First-principles data

## substrate-free HfO2 film with a thickness of 6 cation layers, cut parallel to the (100) plane of the polar Pca21 crystal, 1×2 surface cell, polar axis c, bare, 2 In on the Hf sublattice and 1 O vacancy per 51 Å² cell, defects in the middle layers
r²SCAN+rVV10 results
remark: not checked against measurements; the doped film is only metastable; the k-mesh can miss a band edge
ionization energy (IE) on the side with the higher vacuum energy: 7.67 eV
IE (lower-E_vac face): 7.29 eV
electron affinity χ on the side with the higher vacuum level: 4.22 eV
electron affinity χ at the face with the lower vacuum level: 3.84 eV
calculated band gap (counting any surface states): 3.45 eV

## single Hf atom adsorbed on Cu(110)
DFT (PBEsol) results
remark: the same calculation in r2SCAN+rVV10 missed its lab check on metal adatoms; the adatom is metastable, as it's lower once it enters or rearranges the surface; the adatom is partly embedded, or the surface buckles under it
ΔE_ads from the free atom (negative = exothermic): -5.951 eV

## Si, F–Pt complex (F_i–Pt_Si), lowest formation energy configuration for each q
r2SCAN meta-GGA results
lowest eigenvalue of the elastic dipole tensor in charge state -1, with the Fermi level at the VBM (positive for lattice expansion): -6.2 eV
elastic dipole P_mid (intermediate eigenvalue, positive for outward expansion of the crystal), charge -1, EF = VBM: 0.5 eV
maximum eigenvalue of the elastic dipole tensor Pij for q = -1 and EF = E_VBM (positive = expansive): 16.9 eV

## gaseous Hf(EtCp), name: (ethylcyclopentadienyl)hafnium
binary-encounter-Bethe (BEB) theory on G0W0 levels//ωB97X-D3(BJ) results
remark: not checked against measurements
total electron-impact ionization cross section Q_ion(8 eV): 1.87 Å²
total electron-impact ionization cross section Q_ion(10 eV): 3.73 Å²
total electron-impact ionization cross section Q_ion(12 eV): 5.59 Å²
total electron-impact ionization cross section Q_ion(15 eV): 8.54 Å²
total electron-impact ionization cross section Q_ion(20 eV): 13.5 Å²
total electron-impact ionization cross section Q_ion(30 eV): 20.0 Å²

## amorphous oxide with a metal composition of In:Ga:Zn = 3:1:1, In atom (with a share of the trapped electrons; neighbours O at 2.16, 2.17, 2.28 and 2.33 Å; nearest metal In at 2.86 Å; 1.6 Å from the defect) at an O vacancy with one H 2.8 Å away (charge -1; as H on metal; the missing O was bonded to 3 In; the metals nearest to the vacant site are In at 1.6 Å, In at 1.8 Å, In at 2.3 Å, In at 3.2 Å and Ga at 3.6 Å)
r²SCAN ΔSCF results
remark: not checked against measurements; a learned potential made the glass; it may ionize in a larger cell; metals trap two of the electrons, and in HSE06 such forms are almost never as stable as charge +1; without the cell's charged background, about 0.2 eV higher per unit of positive charge
ΔEB(In 3d) with respect to the pristine-film In average: -0.22 eV

## WO2Cl2* + AlH2* → AlH2Cl* + WO2Cl* on W(110)
harmonic transition-state theory on r²SCAN+rVV10//rev-vdW-DF2 results
remark: the same calculation in rev-vdW-DF2 missed its lab check on barriers; a pose with a barely broken bond is lower; an earlier saddle may be higher
200 °C forward rate constant per site at unit coverages, log10(k/s⁻¹): 10.3
300 °C forward rate constant per site at unit coverages, log10(k/s⁻¹): 10.6
400 °C forward rate constant per site at unit coverages, log10(k/s⁻¹): 10.8

## initially bare hexagonal La2O3(0001) after adsorption of 0.8 HCl per nm², reaction HCl(g) → HCl(surface, split or whole), periodic surface cell, 1.20 nm² in area
RPBE//r²SCAN+rVV10 results
remark: not checked against measurements
ΔEr averaged over coverage from 0 to this value: -1.25 eV

## β-Ga2O3 (C2/m) with Mn on 8.33% of the Ga sites (3.2×10²¹ cm⁻³), periodic array of neutral dopants, site beside 6 O, at the undoped r2SCAN lattice, site symmetry m, no spin-orbit coupling
TASK on r²SCAN geometries results
remark: not checked against measurements; another form is close in energy, and other methods may prefer it; other states lie between the host-like edges
calculated lowest unoccupied minus highest occupied band energy in the doped supercell over the k-point set: 0.387 eV

## CH3N(CH3)CH2CH2NCH2(ads) on Ni2Al3(10-11) with Al termination
RPBE//rev-vdW-DF2 results
remark: the same calculation in rev-vdW-DF2 missed its lab check
E_ads (negative if bound): -1.72 eV
energy of formation from CH4(g), NH3(g) and H2(g): 5.49 eV

## a-GaZnO (Ga:Zn = 1:2), O atom (neighbours Ga at 1.86 Å (which has 4 O), Ga at 1.89 Å (3 O), Zn at 1.91 Å (3 O); 2.85 Å from the defect) at an O vacancy with one H 3.8 Å away (charge -1; as H on metal; the missing O was bonded to 2 Ga and 1 Zn; the metals nearest to the vacant site are Zn at 1.7 Å, Ga at 1.8 Å, Zn at 2.1 Å, Zn at 2.4 Å and Zn at 2.8 Å)
r2SCAN meta-GGA results
remark: such values missed their lab check; a learned potential made the glass; metals trap two of the electrons, and in HSE06 such forms are almost never as stable as charge +1
nuclear quadrupole coupling constant C_Q of ¹⁷O: 4.05 MHz
EFG asymmetry parameter η: 0.72

## gaseous PFCl2, name: dichlorofluorophosphine
binary-encounter-Bethe (BEB) theory on G0W0 levels//ωB97X-D3(BJ) results
remark: not checked against measurements
total electron-impact ionization cross section Q_ion(100 eV): 10.3 Å²
total electron-impact ionization cross section Q_ion(200 eV): 8.23 Å²
total electron-impact ionization cross section Q_ion(500 eV): 4.85 Å²
total electron-impact ionization cross section Q_ion(1000 eV): 2.94 Å²

## MgAl2O4 spinel in Fd-3m, Se on O's site
DD-RSH-CAM results
shortest Se–Al bond length, q = 0: 2.31 angstrom
off-center displacement of Se (charge state 0): 0.46 angstrom